Calculated properties

Calculations on rhombohedral Mn2Te3 (No. 148) with LDA (VWN) yield a magnetization M of 0.00 μB per atom.